DD-r2SCANH with spin-orbit coupling gives cubic CsPaSe₃ (Pm3̄m) an excess of the least direct gap over the band gap by DD-r2SCANH of 0.00 eV.
DD-r2SCANH with spin-orbit coupling gives NaNbO3 (Fd-3m) an excess of the least direct gap over the band gap by DD-r2SCANH of 0.36 eV.
DD-r2SCANH with spin-orbit coupling predicts that monoclinic LuOF has an excess of the least direct gap over the band gap by DD-r2SCANH of 0.09 eV.
DD-r2SCANH with spin-orbit coupling gives monoclinic LiBe₄In₄Al₅Si₆N₂₀ (Pc) an excess of the least direct gap over the band gap by DD-r2SCANH of 0.17 eV.
DD-r2SCANH with spin-orbit coupling gives tetragonal K₄MnGa₃O₈(OH)₄ (P4̄) an excess of the least direct gap over the band gap by DD-r2SCANH of 0.09 eV.
DD-r2SCANH with spin-orbit coupling gives tetragonal LiAlGeSe₄ (I4̄) an excess of the least direct gap over the band gap by DD-r2SCANH of 0.47 eV.
DD-r2SCANH gives trigonal ScF₃ (P3₁21) an excess of the least direct gap over the band gap by DD-r2SCANH of 0.00 eV.
DD-r2SCANH gives zinc-blende BeO an excess of the least direct gap over the band gap by DD-r2SCANH of 0.87 eV.